DFT results

[PBEsol on r2SCAN geometries] bare monoclinic HfO₂(001) in a rearranged form, recoil ejection of Hf from the surface, kick 50° from the outward normal at a random open azimuth to the Hf atom, which has 5 Hf-O bonds to the surface and lies 0.92 Å below the highest atom, 1.06 nm² cell at 0 K (remark: not checked against measurements): frozen-geometry removal energy E_rem of neutral Hf = 23.49 eV
[RPBE on r2SCAN geometries] H-passivated Si(111) (one H per top Si) with 6.9 per nm² of supplementary H, recoil ejection of H from the surface, kick along the outward normal to the H atom, which has 1 H-Si bond to the surface and is outermost, 1.15 nm² cell at 0 K (remark: the same calculation in r2SCAN missed its lab check on differences between elements' cohesive energies): frozen-geometry removal energy E_rem of neutral H = 3.69 eV